Calculated properties

Q: What does RPBE give for silver impurity at the CSL Σ5 (210)[001] symmetric tilt boundary in fcc copper (1 solute atom per 0.86 nm²) (remark: the same calculation in r2SCAN missed its lab check)?
A: The segregation energy from a substitutional site in bulk Cu (negative if bound) (most stable site) is -0.49 eV.